Simulation summary

VSi (Cmmm, #65) / LDA+SOC / density of states within about 0.2 eV of the Fermi energy 0.743 states/eV per atom
BaCdOSe (Pm, #6) / SevenNet-l3i5 (machine-learned potential) / ΔE_f -1.53 eV atom⁻¹